{"formula": "orthorhombic Zr₁₂Co₅Bi", "sg": "Immm", "xc": "r2SCAN meta-GGA", "Zr-4d N(E_F) per eV per Zr atom": 0.78, "Co-3d N(E_F) per eV per Co atom": 0.39, "Bi-6s N(E_F) per eV per Bi atom": 0.022, "Bi-6p N(E_F) per eV per Bi atom": 0.16}
{"formula": "hexagonal DyAgSn", "sg": "P6₃mc", "xc": "r2SCAN meta-GGA", "real dielectric function ε_1(633 nm)": 13, "imaginary part of the dielectric function at 633 nm": 34}
{"formula": "monoclinic Ti₄N₃", "sg": "C2/m", "xc": "r2SCAN meta-GGA", "L* value": 78, "a*": -1, "CIELAB yellow-blue coordinate b*": 4, "chroma (C*_ab)": 4}
{"formula": "monoclinic Nb₃Mo₇", "sg": "C2/m", "xc": "r2SCAN meta-GGA", "Drude plasma energy ħΩ_p [eV]": 7.19, "Fermi-surface rms average of v_F [×10⁵ m/s]": 8.12, "resistivity–mean free path product (ρλ) [×10⁻¹⁶ Ω m²]": 8.15, "ħω_p,min [eV]": 6.99, "maximum Drude plasma frequency [eV]": 7.39, "product of resistivity and electron mean free path along the most favourable axis [×10⁻¹⁶ Ω m²]": 7.81}